r2SCAN+rVV10 predicts that CaSb₂ (space group C2/m) has a shear modulus μ of 15 GPa and a Young's modulus of 40 GPa.
r2SCAN+rVV10 gives Nb₃N₂ (space group R3̄c) a shear modulus μ of 133 GPa and a Young's modulus of 345 GPa.
r2SCAN+rVV10 predicts that BaAu₂GeSe₄ (space group I222) has a shear modulus μ of 10 GPa and a Young's modulus of 28 GPa.
r2SCAN+rVV10 predicts that CsP₅ (space group Pmc2₁) has a shear modulus μ of 17 GPa and a Young's modulus of 41 GPa.
r2SCAN+rVV10 predicts that MgC2 (space group P42/mnm) has a shear modulus μ of 29 GPa and a Young's modulus of 79 GPa.
r2SCAN+rVV10 predicts that Pt₂Te₃ (space group R3̄m) has a shear modulus μ of 37 GPa and a Young's modulus of 92 GPa.
r²SCAN predicts that TiNb₄Mo₃ (space group R3̄m) has a shear modulus μ of 68 GPa and a Young's modulus of 183 GPa.
r²SCAN gives Mg₂WPd₉ (space group P4/mmm) a shear modulus μ of 66 GPa and a Young's modulus of 175 GPa.
r²SCAN predicts that Ba5P2O2 (space group Ima2) has a shear modulus μ of 17 GPa and a Young's modulus of 46 GPa.
r2SCAN+D4 gives Bi₃AsTe₆ (space group R3m) a shear modulus μ of 18 GPa and a Young's modulus of 44 GPa.
r²SCAN predicts that AgSi₂₃O₄₈ (space group P1) has a shear modulus μ of 15 GPa and a Young's modulus of 39 GPa.
r2SCAN+rVV10 gives Mg2In6Sn (space group C2/m) a shear modulus μ of 8 GPa and a Young's modulus of 24 GPa.
r²SCAN gives Fe₅AlSi₄ (space group R3̄m) a shear modulus μ of 164 GPa and a Young's modulus of 408 GPa.
r²SCAN gives O3-NaScO₂ a shear modulus μ of 80 GPa and a Young's modulus of 194 GPa.
r2SCAN+U predicts that Sr2FeO4 (space group I4/mmm) has a shear modulus μ of 71 GPa and a Young's modulus of 179 GPa.
r2SCAN+U gives RaCd₂V₂O₈ (space group I4₁/acd) a shear modulus μ of 32 GPa and a Young's modulus of 84 GPa.